Q: What does vdW-DF3-opt2 give for NiAu<sub>2</sub>Si (I4/mmm, #139) (remark: doubtful: the cell is unstable against strain in DFT)?
A: The elastic stiffness c11 is 72.84 GPa, the elastic stiffness c12 is 249.2 GPa, the elastic stiffness c13 is 135.9 GPa, the elastic stiffness c33 is 155.9 GPa and the elastic stiffness c44 is 21.52 GPa.

Q: What does rMS-RPBEl give for hafnium monosilicide (HfSi) (Fm-3m, #225)?
A: The heat of formation is -0.50 eV atom⁻¹.
Measurements on HfSi (Pnma) find a formation enthalpy of -142 kJ/mol (298 K).

Task: estimate the MACE-MPA-0 (machine-learned potential) result for Zr<sub>4</sub>In<sub>2</sub>BC (P-3m1, #164).
Answer: min. optical phonon freq. at Γ (imag. as negative) 55.25 1/cm

Task: estimate the r2SCAN result for Mg<sub>2</sub>CdSe<sub>2</sub>Te (Cmc2<sub>1</sub>, #36) (ε_[100] = -3%, uniaxial).
Answer: E<sub>strained</sub> − E<sub>unstrained</sub> 3.768 meV atom⁻¹ and tension-positive uniaxial stress -1.395 GPa

Task: estimate the HSE06 result for Nb<sub>2</sub>AlSiGe (Imm2, #44).
Answer: B<sub>0</sub> 159 GPa

Task: estimate the revPBE0 result for Mn3ZnS2Te2 (Pm) (+1.2% shear strain between [001] and [010]).
Answer: maximum site-projected spin moment 4.512 μ_B

Task: estimate the r2SCAN result for Hf2TiGeC4 (P3m1).
Answer: average electron effective mass 0.54 m_e

Q: What does PBEsol+DMFT give for CsPdH3 (P63/mmc)?
A: The maximum dynamically screened moment of a d shell in the paramagnetic state is 0.011 μ_B, the largest instantaneous d-shell magnetic moment is 0.730 μ_B and the quasiparticle mass enhancement factor m*/m<sub>b</sub> is 1.014.